Calculated properties

crystal & case & method & remark & result \\
\hline
P4/nmm ZrSiSe(001) on F-43m CdS(100) & - & r²SCAN+rVV10 with HSE06 band edges & this method failed a lab check: a barrier's change between two metals on one substrate & E_c − E_F at the interface 1.32 eV; E_F − E_v at the interface 0.79 eV \\
CdZnTe2(100) [P-4m2] [zincblende (110)] on top of InSb(110) [F-43m] & - & HSE06 hybrid DFT & not checked against measurements & valence-band edge of the film above that of the substrate -0.73 eV; conduction-band edge of the film above that of the substrate 0.72 eV \\
Cl in an interfacial interstitial site of the Ge-on-Si(001) heterostructure & 0.84×10¹⁴ atoms/cm² & r2SCAN meta-GGA & another sort of site lies lower & E_seg (from bulk Si) -0.03 eV \\
I-42d AgAlSe2(110) on I-42d AgInS2(110), fit 3 & - & r²SCAN+rVV10 with dielectric-dependent hybrid r²SCAN band edges & this method missed its lab check & valence-band edge of the film above that of the substrate 0.05 eV; conduction-band edge of the film above that of the substrate 1.08 eV \\